DFT (r2SCAN) predicts that Tl$_2$S$_5$ [P2$_1$2$_1$2$_1$] has an ion-clamped dielectric constant (r²SCAN) of 6.73.

DFT (r2SCAN) gives K$_2$ZnSi$_2$O$_6$ [C222$_1$] an ion-clamped dielectric constant (r²SCAN) of 2.55.

DFT (r2SCAN) predicts that Sr$_6$CdHf(BO$_3$)$_6$ [R$\bar{3}$] has an ion-clamped dielectric constant (r²SCAN) of 3.12.

DFT (r2SCAN) predicts that Ba$_3$MgTa$_2$O$_9$ [P$\bar{3}$m1] has an ion-clamped dielectric constant (r²SCAN) of 4.26.

DFT (r2SCAN) gives GaGeO$_3$ [P$\bar{3}$1m] an ion-clamped dielectric constant (r²SCAN) of 3.68.

DFT (r2SCAN) predicts that Ba$_3$SbBO$_3$ [P6$_3$/mmc] has an ion-clamped dielectric constant (r²SCAN) of 5.00.

DFT (r2SCAN) gives LaOS [Cmce] an ion-clamped dielectric constant (r²SCAN) of 5.36.

DFT (r2SCAN) predicts that CaMoN3 [C2/m] has an ion-clamped dielectric constant (r²SCAN) of 8.71.

DFT (r2SCAN) gives Sr3Al3NbSi2O14 [P321] an ion-clamped dielectric constant (r²SCAN) of 3.11.

DFT (r2SCAN) predicts that Na$_2$Mg$_2$Si$_5$O$_{13}$ [C2/m] has an ion-clamped dielectric constant (r²SCAN) of 2.50.

DFT (r2SCAN) predicts that aluminate sodalite Cd$_4$Al$_6$O$_{12}$Te has an ion-clamped dielectric constant (r²SCAN) of 3.29.

DFT (r2SCAN) gives Ca$_2$Si$_5$N$_8$ [Cc] an ion-clamped dielectric constant (r²SCAN) of 4.06.

DFT (r2SCAN) predicts that K2Ga2Sb2O7 [P-3] has an ion-clamped dielectric constant (r²SCAN) of 3.11.

DFT (r2SCAN) gives YGaTe2 [P21/m] an ion-clamped dielectric constant (r²SCAN) of 15.95.

DFT (r2SCAN) gives Mg$_2$GaSbN$_4$ [Pmn2$_1$] an ion-clamped dielectric constant (r²SCAN) of 5.14.

DFT (r2SCAN) predicts that Pb$_2$YSbO$_6$ [C2/c] has an ion-clamped dielectric constant (r²SCAN) of 5.12.